{"compound": "tetragonal NaLuO₂", "space_group": "P4/mmm", "method": "HSE06", "calculated least direct gap [eV]": 2.91}
{"compound": "cubic Ba₂AuBi", "space_group": "Fm3̄m", "method": "PBEsol, quasi-harmonic to first order", "mean linear thermal expansion at 300 K by PBEsol [10⁻⁶/K]": 23.1, "mean Grüneisen parameter at 300 K by PBEsol": 2.01, "thermal pressure coefficient at 300 K by PBEsol [MPa/K]": 2.39}
{"compound": "Rb2ReI2Br4", "space_group": "I4/m", "method": "r2SCAN+rVV10", "net moment [μB per atom]": 0.0}
{"compound": "monoclinic Gd₂MgSiO₆", "space_group": "P2₁/c", "method": "r2SCAN", "volume [Å³ per atom]": 11}